DFT results

Task: estimate the GFN1-xTB (tight binding) result for rutile TiO2 (P42/mnm) (+1% biaxial strain in the (001) plane).
Answer: lowest optical phonon at the zone centre (negative if imaginary) -172.5 cm⁻¹

Task: estimate the CHGNet 0.3.0 (machine-learned potential) result for a sheet of SnGeSe$_2$ (+3.2% uniaxial strain in its plane, at right angles to a shortest lattice vector, other dimensions held).
Answer: lowest optical phonon at the zone centre (negative if imaginary) 27.65 cm⁻¹

Task: estimate the PBE result for Cs$_2$RbBiF$_6$ (No. 225) (on the lattice of Cs2RbYF6).
Answer: lowest optical phonon at the zone centre (negative if imaginary) -85.68 cm⁻¹

Task: estimate the PBE result for L10 NiFe (No. 123) (+0.5% biaxial strain in the (001) plane).
Answer: lowest optical phonon at the zone centre (negative if imaginary) 201.4 cm⁻¹

Task: estimate the PET-OMat-S (machine-learned potential) result for PdAu$_3$Sn (No. 156).
Answer: lowest optical phonon at the zone centre (negative if imaginary) 53.20 cm⁻¹

Q: What does PBEsol+D3 give for BaI2 (Pnma)?
A: The lowest optical phonon at the zone centre (negative if imaginary) is 27.19 cm⁻¹.

Q: What does PBEsol give for a sheet of ScSbSeTe$_2$ (+4% biaxial strain in its plane)?
A: The lowest optical phonon at the zone centre (negative if imaginary) is 50.42 cm⁻¹.

Q: What does SevenNet-0 (machine-learned potential) give for MgZnGeSe$_4$ (No. 12)?
A: The lowest optical phonon at the zone centre (negative if imaginary) is -84.30 cm⁻¹.